Simulation summary

| Compound | Space group | Functional | Remark | net magnetization [μB per atom] |
|---|---|---|---|---|
| Li2Mo3O12Zn2 | P-1, No. 2 | r²SCAN+U | - | 0.00 |
| Dy2GaSi | Amm2, No. 38 | r2SCAN meta-GGA | 4f moments left out; the magnetic order is undecided | 0.00 |
| Ge6SiO8 | F-43m | r²SCAN+rVV10 | - | 0.00 |
| magnesium zirconate | R32, No. 155 | r²SCAN+rVV10 | - | 0.00 |
| germanium dioxide | Ibam, No. 72 | r2SCAN meta-GGA | - | 0.00 |
| Pd2Rh | I4/mmm, No. 139 | r2SCAN meta-GGA | - | 0.75 |
| Mg6O8Ti | Fm-3m, No. 225 | r²SCANh | - | 0.00 |
| NaO2Sm | I41/amd, No. 141 | r2SCAN meta-GGA | 4f moments left out | 0.00 |